First-principles data

We ran HSE06 on Ta substituting for Al in purple plague (AuAl₂) in Fm-3m (substituted fraction x = 1/32) (remark: doubtful) and found that its near-Fermi-level density of states (DOS, window half-width ≈ 0.4 eV) is 0.293 states/eV per atom.

When Ni₃B₂ in C2/m is calculated with PBEsol, the near-Fermi-level density of states (DOS, window half-width ≈ 0.4 eV) is 0.461 states/eV per atom.